HSE06 gives C2KO2Rb (Cmcm, orthorhombic) (-1.5% uniaxial deformation along [010]) a calculated energy gap of 3.47 eV.
GW (G₀W₀@r2SCAN) predicts that Co4MgS8Zn (F-43m, cubic) (-3% equibiaxial strain in (111)) has a calculated energy gap of 1.30 eV.
HSE06 gives HfNiSi2 (Cmcm, orthorhombic) a calculated energy gap of 0.00 eV.
GW (G₀W₀@HSE06) predicts that Ba3GeO5 (P-43m, cubic) has a calculated energy gap of 4.40 eV.